cubic boron nitride (BN) (F-43m), under (111)[11-2] shear, all other stress components relaxed; r2SCAN (remark: not checked against measurements); engineering shear strain at the peak stress: 31.5 %
hexagonal tantalum nitride (TaN) (P-6m2), WC structure, sheared on the (10-10) plane in the [0001] direction, all other stresses zero; r2SCAN (remark: not checked against measurements); engineering shear strain at the peak stress: 15.4 %